DFT results

crystal & space group & system & functional & remark & result \\
\hline
β-Si$_3$N$_4$(0001) functionalized with NH$_2$ at 6.0/nm² and NH at 6.0/nm² & - & band of the umbrella of CH3 bonded to N (2 modes per cell) at the reacting site after the step N-H* + Mo(NtBu)2(NMe2)2 → N-Mo(NtBu)2(NMe2)* + HNMe2, 1.5 nm² cell & GGA-PBEsol & such values missed their lab check in r2SCAN+rVV10; the product may have lower forms & intensity-weighted ⟨ν̃_harm⟩ 1375 cm-1 \\
hydroxylated α-cristobalite SiO$_2$(101) (single silanols, 4.9 OH/nm²) & - & band of the O-H stretch of weakly hydrogen-bonded OH bonded to Si (the higher in wavenumber of 2 such; one mode per cell) at the reacting site after the step O-SiMe3* + BCl3 → O-BCl2* + SiMe3Cl (earlier: SiMe3(NMe2) binds at O-H and loses NMe2 as HNMe2), 1.6 nm² cell & r2SCAN+rVV10 & such values missed their lab check in r2SCAN+rVV10; the product may have lower forms & harmonic frequency 3821 cm-1; harmonic wavenumber with deuterium substituted for hydrogen 2783 cm-1 \\
Ir(111), with a quarter layer of O in fcc hollows (2×2) & - & band of the C-H stretch of CH bonded to two C and Ru (the lower in wavenumber of 2 such; one mode per cell) at the reacting site after the step Ru(EtCp)2 → C14H17Ru* + H* (Ru(EtCp)2 dissociates at a C-H bond of an ethyl's CH3), 1.0 nm² cell & rev-vdW-DF2 & such values missed their lab check in r2SCAN+rVV10; the product may have lower forms & harmonic frequency 3067 cm-1 \\
Ru(0001) with hcp-site O at one-quarter-monolayer coverage in a (2×2) arrangement & - & gain peak (mostly the umbrella of CH3 bonded to Pt; the higher in wavenumber of 2 such) in the infrared difference spectrum (after less before, reacting groups only, field normal to the surface, 20 cm-1 line width) of the step Pt(MeCp)Me3 → C9H15Pt* + H* (Pt(MeCp)Me3 dissociates at a C-H bond of the ring's methyl), 1.0 nm² cell & r2SCAN+rVV10 & such values missed their lab check in r2SCAN+rVV10; the product may have lower forms & harmonic frequency 1277 cm-1 \\
pristine Mo(110) slab & - & band of the bend of CH bonded to two C and two Mo (mixed with the C-C stretch of CH bonded to two C and two Mo; the 3rd highest in wavenumber of 7 such; 2 modes per cell) at the reacting site before the step C5H5* + H* → CpH (earlier: CpH dissociates at a bond to H), 1.1 nm² cell & r2SCAN+rVV10 & such values missed their lab check in r2SCAN+rVV10 & intensity-weighted ⟨ν̃_harm⟩ 1231 cm-1; harmonic wavenumber with deuterium substituted for hydrogen 1070 cm-1 \\
amorphous InGaZnO$_4$ surface with 6.9 OH groups per nm² & - & band of the O-H stretch of OH bonded to Ga and In (one mode per cell) at the reacting site before the step O-H* + SiH3(NiPr2) → O-SiH3* + HNiPr2, 1.2 nm² cell & rev-vdW-DF2 & such values missed their lab check in r2SCAN+rVV10; one small patch, and a learned potential made the glass & harmonic frequency 3644 cm-1 \\
molybdenite (moly disulfide) & P6$_3$/mmc, No. 194 & Ti replacing Mo adjacent to O replacing S, 2H polytype, at the measured lattice, charge -2, Cs symmetry, local vibrational mode: the 2nd highest of 3 & RPBE & may lie within the host's longitudinal optical band & harmonic vibrational frequency 479 cm-1 \\
diamond-cubic germanium & Fd-3m, No. 227 & O interstitial defect adjacent to a substitutional S impurity, at the measured lattice, charge +2, Cs symmetry, local vibrational mode: the 3rd highest of 3 & r²SCAN & - & harmonic vibrational frequency 311 cm-1; harmonic vibrational frequency (64-site supercell, single k-point) 313 cm-1; harmonic wavenumber ω for the ³⁴S-labeled defect (³⁴S replacing its own ³²S) 305 cm-1 \\
clean Si(001)-2×1 & - & band of the Ge-H stretch of GeH bonded to three Si (one mode per cell) at the reacting site after the step H2O(g) → OH* + H* (at neighbouring atoms of two dimers in one row (bare Ge and bare Ge)), 2.4 nm² cell & GGA-PBEsol & the product may have lower forms & harmonic frequency 2035 cm-1 \\
HfO2 & Pca21 & N on O's site, charge +2, at a 3-fold site of O, C1 symmetry, local vibrational mode: the only one, mainly a stretch of O-N & RPBE at r2SCAN's lattice & its lab check passed, but had no case like this & harmonic vibrational frequency 928 cm-1 \\
cubic zinc monosulfide & - & H interstitial defect adjacent to the S vacancy, charge +1, C2v symmetry, local vibrational mode: the 3rd highest of 3, a bend or wag of H across its bonds to Zn and Zn & RPBE at r2SCAN's lattice & - & harmonic vibrational frequency (64-site supercell, single k-point) 592 cm-1 \\